formula & case & method & remark & calculated doping-induced band gap change between the host-like band edges [eV] \\
\hline
heavily doped SiGe (F-43m) with 0.926% substitution of Si by Ga ([Ga] = 2.2×10²⁰ cm⁻³) & neutral dopants arranged periodically in an ordered alloy, fixed undoped r2SCAN cell, without spin-orbit interaction & LAK on r2SCAN geometries & the same calculation in HSE06 missed its lab check & -0.032 \\